Calculated properties

Calculations on monoclinic P21/c ZrO2 with 6.25% cation-site Er doping and 1.56% of O sites vacant for charge compensation (epitaxially strained to the (001) plane of the polar phase at 0% biaxial strain, in its own lowest-energy orientation, single Zr30Er2O63 SQS) with r2SCAN+rVV10 yield an average Born effective charge of Er of 3.89 e, an average Born effective charge of Zr of 5.26 e and an average Born effective charge of O of -2.63 e.
With HSE06 on r2SCAN geometries, we obtain for an In atom (bonded to 5 O; 3.71 Å from the defect) at an O vacancy (charge +2; the missing O was bonded to 4 In; nearest metals In at 2.2 Å, In at 2.2 Å, In at 2.7 Å, In at 3.4 Å and In at 3.7 Å) in amorphous In-Ga-Zn-O (In:Ga:Zn = 4:1:1) (remark: such values missed their lab check, which had only other elements; a learned potential made the glass; includes a lasting rearrangement of the glass; the sign means little, as η is near 1) a ¹¹⁵In quadrupolar coupling constant C_Q of -234 MHz.
Calculations on a Zn atom (bonded to 4 O; 3.08 Å from the defect) at an O vacancy holding one H (charge -1; as H on metal; the missing O was bonded to 2 In and 1 Zn; nearest metals In at 1.9 Å, Zn at 2.1 Å, In at 2.2 Å, In at 3.2 Å and Zn at 3.6 Å) in amorphous indium-zinc oxide (1:1 In:Zn) with HSE06 on r2SCAN geometries (remark: such values missed their lab check; a learned potential made the glass; the structure isn't a minimum in HSE06; it may ionize in a larger cell; metals trap two of the electrons, and in HSE06 such forms are almost never as stable as charge +1) yield a ⁶⁷Zn C_Q of 17.3 MHz.
With r2SCAN, we obtain for vacancy-assisted Ru migration in Mo (molybdenum) (space group Im-3m) (substituting for Mo, as a complex with a vacant Mo site) (remark: this method missed its lab check on differences between solutes) a Q with thermal equilibrium vacancies of 3.95 eV and an extrinsic diffusion activation energy (fixed vacancy concentration) of 0.84 eV.
With ωB97M-V/SMD//B3LYP-D4, we obtain for the third transition state in the aqueous cleavage of the Ge-H bond of GeH(SiH3)(OH)-H (a cluster model of SiGe) by OH⁻ (3 further explicit waters, etchant at 1 mol/L, associative path; at this point: H transfer) an IAO-derived charge of the germanium center of 0.98 e and an IAO partial charge of the leaving hydrogen atom of -0.49 e.
With r2SCAN+rVV10, we obtain for the reaction O-GaEt2* + H2O → O-GaEt(OH)* + C2H6 (co-reactant's ligand exchange; following O-H* + GaEt3 → O-GaEt2* + C2H6; the grafted Ga is bonded to one O and one OH of the surface) on hydroxylated β-Ga2O3(010), with 5.8 terminal OH and 5.8 bridging OH per nm² (1.37 nm² cell) (remark: this method missed its lab check on barriers; a higher saddle may lie on the way; a lower path may exist; the barrier may be largely the molecule's release from another site) an activation energy with respect to the adsorbed reactant of 1.39 eV, an energy of the transition state above the separated reactants of 0.46 eV and a reverse barrier height with respect to the products in their adsorbed state of 1.84 eV.
With harmonic transition-state theory on rev-vdW-DF2, we obtain for the reaction CH2CH* → C2H2* + H* on Mo/Si-terminated tetragonal MoSi2(110) (remark: this method missed its lab check on barriers) a log10 of the forward rate constant in s⁻¹ at 200 °C of 10.9, a log10 of the forward rate constant in s⁻¹ at 300 °C of 11.2, a log10 of the forward rate constant in s⁻¹ at 400 °C of 11.5 and a log10 of the reverse rate coefficient in s⁻¹ per surface site at 300 °C, for unit coverages of the reacting species of 6.4.
Calculations on the initial uptake of MoCl5 after the inhibitor butylphosphonic acid (100 Pa; a full layer wherever it stays) on bare TiN(100) versus amorphous SiO2 with 4.1 OH per nm² (precursor at 10 Pa) with transition-state theory on optB88-vdW//r2SCAN+rVV10 (no better than guessing on published processes) (remark: r2SCAN+rVV10 missed its lab check on sticking probabilities; first steps on ideal surfaces, not a film's selectivity; one patch of a glass that a learned potential made; the slab has a lower form; this approach missed its lab check on selectivity; uptake on SiO2 is rough; uptake on TiN(100) is rough) yield a decades of uptake selectivity, TiN(100) over SiO2, at 250 °C of -51.9, a decades of uptake selectivity, TiN(100) over SiO2, at 400 °C of -40.7 and a decades of uptake selectivity, TiN(100) over SiO2, at 550 °C of -33.6.
With ωB97M-V//PBE0-D3(BJ), we obtain for the gas-phase reaction ReO3Me + H2O → ReO3(OH) + CH4 (remark: not checked against measurements; the barrier from the reactants' complex may be much higher) a Δ‡H (one step, 298 K, from separated reactants) of 156.9 kJ mol⁻¹, a Gibbs free energy of activation at 298 K and 1 bar (one step, relative to separated reactants) of 200 kJ mol⁻¹, a Gibbs free energy of activation at 500 K and 1 bar (one step, relative to separated reactants) of 230 kJ mol⁻¹ and a Gibbs free energy of activation at 700 K and 1 bar (one step, relative to separated reactants) of 260 kJ mol⁻¹.
Calculations on the reaction O-H* + Ru(cymene)(chd) → O-Ru(chd)(cymene·H)* (Ru(cymene)(chd) = (1,3-cyclohexadiene)(p-cymene)ruthenium) at a full inhibitor layer of bis(dimethylamino)dimethylsilane (bound by SiMe2(NMe2)2 + H* → SiC4H12N* + C2H7N; 2.1 per nm²), less one molecule per cell, on a-SiO2 with a surface OH coverage of 4.1 per nm² (surface cell area 1.45 nm²) with r2SCAN+rVV10 (remark: one patch of a glass that a learned potential made; the reference layer relaxed to a lower form; the slab has a lower form) yield a Bader partial charge on the reacting O atom in the transition-state structure of -1.52 e, a Bader partial charge on the reacting H atom in the transition-state structure of 0.38 e, a Bader partial charge on the reacting Ru atom in the transition-state structure of 0.75 e and a Bader partial charge on the reacting C atom in the transition-state structure of -0.16 e.
With scalar-relativistic LDA, we obtain for a free pair of neutral potassium and copper atoms (lowest-energy state found, zero impact parameter, as a function of c.m. collision energy) (remark: not checked against measurements) a r_min at 1000 eV of 0.507 angstrom and a r_min at 3000 eV of 0.3379 angstrom.
With scalar-relativistic ωB97M-V, we obtain for a free pair of neutral lutetium and osmium atoms (lowest-energy state found, with respect to the isolated atoms) (remark: not checked against measurements; lacks spin-orbit coupling, which matters here) a pair potential V(r) at r = 1.1 Å of 155.2 eV, a pair potential V(r) at r = 1.2 Å of 92.92 eV, a pair potential V(r) at r = 1.3 Å of 55.11 eV, a pair potential V(r) at r = 1.4 Å of 31.91 eV, a pair potential V(r) at r = 1.5 Å of 17.75 eV and a pair potential V(r) at r = 1.6 Å of 9.256 eV.
Calculations on ZrCuGa (space group P63/mmc) with TASK (remark: not checked against measurements; the lattice has imaginary phonons at 295 K in one or more functionals) yield a combined area of the spin-up and spin-down Fermi surfaces of 28.3 Å⁻², a mean Fermi velocity vF of 4.79 ×10⁵ m/s and a N(EF) of 0.712 states/(eV atom).
With HSE06 on r2SCAN+rVV10 geometries, we obtain for a freestanding (110)-oriented monoclinic HfO2 (P21/c) thin film with a thickness of 8 cation layers (1 O_ads (peroxide)/38 Å² on each face) (remark: not checked against measurements) a γ_surf (mean of both faces, relative to the crystal and free O2 at 0 K) of 1.67 J/m^2, a relative energy (references: bulk monoclinic P21/c and free O2, 0 K) of 491.9 meV per cation, an energy change on O2 uptake by the bare film to form peroxide, per oxygen atom added (negative if favored) of 0.366 eV, an abs(E_vac(top face) − E_vac(bottom face)) of 0.00 eV and a ΔIP vs. bare film (bulk VBM reference, mean of both surfaces) of 0.46 eV.
Calculations on the gas-phase dissociation GeH3(NEtMe) → GeH2(NEtMe) + H with CCSD(T)//ωB97X-D3(BJ) (remark: not checked against measurements) yield an energy required to break the bond at T = 0 K of 3.40 eV.
With r2SCAN, we obtain for monoclinic Hf0.5Zr0.5O2 (P21/c) alloyed with Lu and Ta at 6.25% and 6.25% of the metal sites, respectively (σ = 0, single SQS configuration, Hf14Zr14Lu2Ta2O64) (remark: not checked against measurements) an energy referenced to the polar Pca21 structure of -52.1 meV per formula unit.
Calculations on BH3 adsorbed on Ir(111) precovered with 21.3 B per nm² (1.03 nm² cell) with RPBE//rev-vdW-DF2 (remark: the same calculation in rev-vdW-DF2 missed its lab check on clean surfaces; the surface itself rearranges; the search may have missed a lower arrangement of the layer) yield a binding energy to the surface (negative if bound) of -1.78 eV and an adsorption energy relative to that on the clean surface (positive = destabilized) of 0.37 eV.
Calculations on the gas-phase reaction Nb(NEt2)5 → NbH(NEt2)4 + EtN=CHMe with ωB97M(2)//PBE0-D3(BJ) (remark: not checked against measurements) yield a ΔH‡ (298 K), one step of 140.2 kJ mol⁻¹.
With PBEsol (partly with r2SCAN force constants) + T-matrix and Boltzmann transport, we obtain for the point defect Ru(C) in 3C-carborundum (space group F-43m) (with 1 × 10²⁰ cm⁻³ of charge-neutral defects) (remark: the same calculation in r2SCAN missed its lab check; may not be converged in the phonon mesh; from a small supercell, whose images affect the defect strongly) a lattice thermal conductivity reduction at room temperature of 62 % and an increase in inverse thermal conductivity at room temperature of 3.4 m K/kW.
Calculations on a 2-atom Mo cluster on bare Si0.5Ge0.5(100), with buckled dimers (p(2×2)) (without surface reaction) with HSE06+D3(BJ)//r2SCAN+rVV10 (remark: the same calculation in r2SCAN+rVV10 missed its lab check; an atom lies within the surface; may include a change of the surface itself; rests on an intact structure that is metastable against reacting with the surface; the program warned about an electronic state) yield an energy of the heaped or upright form less the flat-lying form of 0.86 eV.
Calculations on the pre-reactive complex for the silylation reaction CuCl + Si2H6 → Cu(SiH3) + SiH3Cl in the gas phase (2S+1 = 1) with ωB97X-D3(BJ) yield a S − S(separated reactants) at 298 K and 1 bar of -131.3 J/(mol K), a length of the extra copper-hydrogen bond connecting the two reaction partners of 1.61 angstrom, a Cu–H Mayer BO (additional inter-reactant bond) of 0.37 and a sum of Hirshfeld atomic charges Σq over the fragment from reactant 1 of -0.08 e.
Calculations on Ta on Y's site in YAG (Y3Al5O12) (space group Ia-3d) with DD-RSH-CAM yield a maximum stable charge state of 2 e.
Calculations on the RhCp(C2H4)2/N2H4 thermal ALD process for Rh on Rh(211) (doses: 10 Pa for 2 s then 100 Pa for 10 s, with 5 s purges) with a mean-field microkinetic model on rev-vdW-DF2 (worse than guessing on published processes) (remark: this model missed its lab check; every site acts as a step edge in the model; the precursor already loosens a ligand as it lands; the model has no sink for the precursor's carbon, so any that stays limits growth; rests on which adsorbates are assumed to crowd each other; the precursor may go on decomposing, so the real window may end far lower; the film may be impure) yield a bottom of the ALD process temperature window, scan of 50–400 °C of 350 °C.
With HISS, we obtain for Al on Zn's site next to a vacancy of O in InGaZnO4 (space group P2/m) (with its cations ordered, on the O site with 2 Ga + 2 Zn neighbours at a mean 2.03 Å, net spin 1 μB at charge +2 and 0 μB at charge +1, in a metastable form at charge +2) (remark: one charge is never the lowest (negative U); the pair isn't bound at some charges; such values missed their lab check) a structural relaxation energy of the q = +2 state from the atomic positions of the q = +1 state of 1.46 eV, a HR factor, q = +2, starting at the q = +1 geometry of 69, a ħΩ (charge +2, +2/+1 configuration coordinate) of 18 meV, a structural relaxation energy of the q = +1 state from the atomic positions of the q = +2 state of 1.32 eV, a HR factor, q = +1, starting at the q = +2 geometry of 57 and a ħΩ (charge +1, +2/+1 configuration coordinate) of 20 meV.